Calculated properties

When NbNiPt6 (Fmmm) is calculated with DFT-r2SCAN, the field gradient's asymmetry (Ni) is 0.29.
When Bi11Sb (Cm) is calculated with r²SCAN+rVV10, the field gradient's asymmetry (Sb) is 0.04.
We ran DFT-r2SCAN on MnAu4Zn7 (P-1) and found that its field gradient's asymmetry (Mn) is 0.28.
We ran r²SCAN+rVV10 on BaAu2GeTe2S2 (C2) and found that its field gradient's asymmetry (Ge) is 0.32.
When CoIr3 (Pmmm) is calculated with DFT-r2SCAN, the field gradient's asymmetry (Co) is 0.28.
We ran DFT-r2SCAN on the Mössbauer hyperfine parameters of 197Au in La4AgAu (P4/mcc) and found that its field gradient's asymmetry (Au) is 0.00.
We ran DFT-r2SCAN on LaYSc (P4/nmm) and found that its field gradient's asymmetry (La) is 0.00, its field gradient's asymmetry (Y) is 0.00 and its field gradient's asymmetry (Sc) is 0.00.
We ran DFT-r2SCAN on LaPtAgAl5 (Imm2) and found that its field gradient's asymmetry (Ag) is 0.21.